Simulation summary

crystal  space group  case  theory  remark  result
GaMn  Cmcm  [100], [010] shear strain component = +2.4%  DFT (LDA)  -  DOS near EF (about ±0.2 eV) 0.678 states/eV per atom; Fermi-surface average of vF 3.284 10⁵ m/s; degree of spin polarisation around EF -18.21 %; largest local magnetic moment (spin contribution) 2.650 Bohr magnetons
Sc3AsS2  P-3m1  -  DFT (r2SCAN)  -  DOS near EF (about ±0.2 eV) 0.450 states/eV per atom; isotropically averaged Drude plasma energy 4.931 eV; basal-plane Drude plasma energy ħω_p 5.134 eV; intraband plasma energy for polarisation parallel to the c axis 4.498 eV; mean ρ0 × λ over crystal directions 13.22 10⁻¹⁶ Ω m²; in-plane ρ0 × λ (⊥ c) 12.10 10⁻¹⁶ Ω m²
PbTa2  I4/mmm  -  M06-SX  -  DOS near EF (about ±0.2 eV) 0.257 states/eV per atom; Fermi-surface average of vF 7.948 10⁵ m/s
Al4NP2Bi  Pmm2  in the Ga4NP2Bi lattice  hybrid DFT (HSE06)  -  DOS near EF (about ±0.2 eV) 0.211 states/eV per atom
Cr2NbC2  R-3m  +1.5% axial strain in the [1-100] direction  DFT (r2SCAN)  -  DOS near EF (about ±0.2 eV) 0.915 states/eV per atom; E_strained − E_unstrained 2.663 meV per atom
AlHfSe  P4/nmm  -  SCAN  -  DOS near EF (about ±0.2 eV) 0.388 states/eV per atom
NaMoCl6  R-3  +3% uniaxial strain along [0001]  OFR2  -  DOS near EF (about ±0.2 eV) 0.652 states/eV per atom; degree of spin polarisation around EF 99.99 %; largest local magnetic moment (spin contribution) 0.892 Bohr magnetons; E_strained − E_unstrained 0.782 meV per atom; uniaxial stress (+ tensile, − compressive) 0.680 GPa
Zr2HfC2  R-3m  in the HfTi2C2 lattice  rVV10  -  DOS near EF (about ±0.2 eV) 0.365 states/eV per atom
Mn5Ge  Cmmm  -  DFT-PBEsol  doubtful  DOS near EF (about ±0.2 eV) 1.103 states/eV per atom; degree of spin polarisation around EF 8.85 %; Hill-averaged shear modulus GH 91.22 GPa; Hill-averaged Young's modulus 239.1 GPa; largest local magnetic moment (spin contribution) 2.489 Bohr magnetons; ν (Hill average) 0.311
Al2Co3Ge2  Immm  -1% (100) biaxial strain  DFT-PBEsol  -  DOS near EF (about ±0.2 eV) 0.487 states/eV per atom; E_strained − E_unstrained 2.451 meV per atom; average in-plane normal stress (+ tensile, − compressive) -3.018 GPa
TaRhNi4  F-43m  -1.5% biaxial strain in the (001) plane  BLYP  -  DOS near EF (about ±0.2 eV) 1.196 states/eV per atom; E_strained − E_unstrained 6.175 meV per atom; average in-plane normal stress (+ tensile, − compressive) -5.216 GPa
SnRuMg  Pmmm  in the MgRuGa lattice  SCAN  -  DOS near EF (about ±0.2 eV) 0.354 states/eV per atom; Fermi-surface average of vF 8.246 10⁵ m/s